At the r2SCAN level, orthorhombic Ta₄VB₆ (Cmmm) shows a theoretical band gap of 0.00 eV.
According to HSE06, hexagonal BaCa₂In₆O₁₂ (P6̄) has a theoretical band gap of 3.61 eV.
According to HSE06, monoclinic PaOBr₃ (C2/m) has a theoretical band gap of 3.13 eV.
According to r2SCAN, tetragonal HfNb₄Ir₅ (P4/mmm) has a theoretical band gap of 0.00 eV.